First-principles data

Li₃TaSe₂Te₂ in Cmm2 by r²SCAN → calculated Eg (direct) 2.613 eV
Mg₂Cd₂HgSe₅ in Imm2 by r²SCAN+rVV10 → calculated Eg (direct) 1.427 eV
CaGa₂O₄ in P2₁ by HSE06 → calculated Eg (direct) 4.803 eV, Voigt–Reuss–Hill shear modulus 40.08 GPa, E_VRH 100.7 GPa, Poisson's ratio (Voigt–Reuss–Hill average) 0.256, longitudinal wave speed cL in a polycrystal 5.399 km s⁻¹, S-wave velocity of the polycrystalline material 3.092 km s⁻¹
Mg₂Zn₃O₅ in I4̄m2, (001)-plane biaxial strain: -3%, cell clamped out of plane by HSE06 → calculated Eg (direct) 3.255 eV [lab value: Zn0.6Mg0.4O (alloy, wurtzite, P63mc): optical gap 4.35 eV (film, 298 K, direct-gap plot, excitonic edge, barrier layer, optical transmittance)]
CdAlAsS in R3m, on the lattice of CdAlSbS by HSE06 → calculated Eg (direct) 1.475 eV
β-Ga₂Se₃, +1.5% equibiaxial strain in (010) by HSE06 → calculated Eg (direct) 2.048 eV [lab value: unstrained Ga2Se3 (β, Cc): band gap 1.98 eV (300 K, electrical)]
HfPt₂S₆ in C2/m by RS-DDH+SOC → calculated Eg (direct) 1.976 eV
Ga₂AsSb in Cm, +3% [100] uniaxial strain, lateral dimensions fixed by HSE06 → calculated Eg (direct) 0.478 eV [lab value: unstrained GaAs0.5Sb0.5 (alloy, F-43m): band gap 0.81 eV]